{"formula": "YHCl", "sg": "R-3m", "xc": "r²SCAN+rVV10", "atomic volume [Å3/atom]": 18.4}
{"formula": "ThRh2B2", "sg": "I4/mmm", "xc": "r²SCAN", "total magnetic moment per atom [μ_B/atom]": 0.00}